DFT results

Crystal & Symmetry & Case & Theory & N↑ − N↓ summed over all C atoms [electrons] & N↑ − N↓ summed over all Cl atoms [electrons] & N↑ − N↓ summed over all O atoms [electrons] & N↑ − N↓ summed over all Si atoms [electrons] \\
\hline
4H-SiC & P6_3mc & O in an interstitial position paired with Cl at the C position, 4H, C(k) site, q = 0, S = 1/2, approx. Cs symmetry & PBEsol on HSE06 geometries & 0.31 & 0.02 & 0.00 & 0.67 \\